First-principles data

Task: estimate the r²SCAN+rVV10//rev-vdW-DF2 result for the transfer of one I atom from adsorbed Al(Me-amd)I2 to the Al/Co-terminated CoAl(110) surface to give adsorbed Al(Me-amd)I (Me-amd: N,N'-dimethylacetamidinate) (remark: this method puts whole depositions too far uphill; an adsorbate has partly split; a bond is so stretched that an adsorbate may be little more than its pieces; the slab's lower magnetic state isn't used).
Answer: Δ_rE for separately adsorbed species -0.41 eV